LDA run on C11b Cr₂Al, at 2 GPa finished: density of states within about 0.2 eV of the Fermi level = 0.859 states/eV per atom, mean Fermi velocity = 2.737 10⁵ m/s
HSE06 run on VS (space group P6₃mc, no. 186), spins up-down-up-down finished: theoretical band gap = 0.00 eV
HISS run on Ba₂MnNiAs₂N (space group P1, no. 1), spins up-up-down finished: largest spin moment on one atom = 2.845 μB
r²SCAN run on CaMoF₆ (space group R3̄m, no. 166), on the lattice of SrMoF6 finished: mean distance to the nearest neighbour = 2.049 Å, mean distance from the Ca site to its 12 nearest neighbours = 2.737 Å
LDA run on Na₄HgP₂ (space group R3̄m, no. 166), +1.5% uniaxial strain along [0001] finished: electron effective mass = 0.20 m_e
evGW0@PBEsol run on B₅PAs₄ (space group R3m, no. 160) finished: theoretical band gap = 1.67 eV
PBEsol run on Na₂TaBiSe₆ (space group R3̄, no. 148) finished: density of states within about 0.2 eV of the Fermi level = 0.622 states/eV per atom
MS1 run on Ba₂AlO₃Br (space group P4/nmm, no. 129) finished: formation energy = -2.81 eV/atom